According to HSE06+BSE, La3YLu2O9 (P3m1) has a RI at 589 nm (incl. excitons) of 2.150.
According to HSE06+BSE, ZnCN2 (R-3m) (+2% strain along [1-100], no Poisson relaxation) has a RI at 589 nm (incl. excitons) of 2.224.
According to HSE06+BSE, Li6PS5Cl (F-43m) has a RI at 589 nm (incl. excitons) of 2.024.
At the HSE06+BSE level, Pb2Ge3O8 (C2/m) shows a RI at 589 nm (incl. excitons) of 2.191.
At the HSE06+BSE level, orthorhombic BeSiN2 (-1% isotropic strain within the (010) plane) shows a RI at 589 nm (incl. excitons) of 2.142.
At the HSE06+BSE level, lead aluminum niobium oxide (Pb2AlNbO6) (Fm-3m) (uniaxial strain ∥ [110]: -1.2%) shows a RI at 589 nm (incl. excitons) of 2.630.
At the G0W0+BSE level, ordered MgS0.125Se0.875 (P3m1) (-4.5% isotropic strain within the (0001) plane) shows a RI at 589 nm (incl. excitons) of 2.301.
According to HSE06+BSE, ordered Cs0.5Na0.5Br (P4/nmm) (+0.75% isotropic strain within the (001) plane) has a RI at 589 nm (incl. excitons) of 1.827.
At the HSE06+BSE level, CaB4O7 (Cmcm) (+3.6% equibiaxial strain in (001), other strain components zero) shows a RI at 589 nm (incl. excitons) of 1.784.
At the HSE06+BSE level, SiO2 (Pnma) shows a RI at 589 nm (incl. excitons) of 1.771. As measured, SiO2 (amorphous, fused silica glass) has a refractive index of 1.458 (at 589 nm).
At the HSE06+BSE level, K2NiF4-type Ca2GeO4 (I4/mmm) (+1.5% uniaxial strain along [110]) shows a RI at 589 nm (incl. excitons) of 1.953.
At the HSE06+BSE level, lanthanum yttrium oxide (LaYO3) (P-6m2) (-0.8% isotropic strain within the (0001) plane) shows a RI at 589 nm (incl. excitons) of 1.934.